DFT results

With PBEsol, we obtain for diffusion of the interstitial C along the coincidence interface of Al3Sc(111) with Ta-terminated WC-type TaN(0001) (matched at 1:4 surface cells, rotated by 0°, TaN strained by -1.6% and -1.6%) (remark: the same calculation in r2SCAN missed its lab check; an idealized interface) a defect formation energy at the boundary minus that of the same defect in bulk Al3Sc of -0.72 eV.